* aqueous [TiCl(OH)3(H2O)2], octahedral, singlet: B3LYP-D4/C-PCM with 12 explicit outer waters mean bond length from Ti to Cl 2.626 Å, mean bond length from Ti to hydroxide 1.816 Å, mean bond length from Ti to water 2.310 Å, number of hydrogen bonds donated to the outer waters 6, number of hydrogen bonds accepted from the outer waters 4
* aqueous species TiCl(H2O)5³⁺, octahedral structure, 2S + 1 = 1: B3LYP-D4/C-PCM with 12 explicit outer waters mean bond length from Ti to Cl 2.267 Å, mean bond length from Ti to water 1.980 Å, number of hydrogen bonds donated to the outer waters 10, number of hydrogen bonds accepted from the outer waters 0.00
* [TiOCl3(H2O)2]⁻ in aqueous solution, octahedral structure, 2S + 1 = 1: B3LYP-D4/C-PCM with 12 explicit outer waters mean bond length from Ti to Cl 2.416 Å, mean bond length from Ti to oxo 1.647 Å, mean bond length from Ti to water 2.355 Å, number of hydrogen bonds donated to the outer waters 4, number of hydrogen bonds accepted from the outer waters 9